Q: What does rev-vdW-DF2 give for an ordered monolayer of the sulfonic acid C18H38O3S (R-SO3H → RSO3* + ½ H2, R = octadecyl) on clean Mo(110) (3.58 molecules/nm², 1 per cell) (remark: this kind of calculation missed its lab check; such tilts were far too large)?
A: The inclination of the molecular tails to the surface normal is 52 °.

Task: estimate the rev-vdW-DF2 result for an ordered monolayer of the thiol C11H24S (R-SH → RS* + ½ H2, R = undecyl) on bare Cu(111) (4.55 molecules per nm², 1 per cell) (remark: this kind of calculation missed its lab check; without the metal adatoms that real thiolates bind; such tilts were far too large).
Answer: inclination of the molecular tails to the surface normal 38 °

Q: What does rev-vdW-DF2 give for an ordered monolayer of the carboxylic acid C13H26O2 (R-COOH → RCOO* + ½ H2, R = dodecyl) on clean W(110) (3.54 molecules/nm², 1 per cell) (remark: this kind of calculation missed its lab check; such tilts were far too large; a carboxylate has bent over, and binds through its carbon too; a packing with broken molecules is lower, so the layer may not last)?
A: The inclination of the molecular tails to the surface normal is 53 °.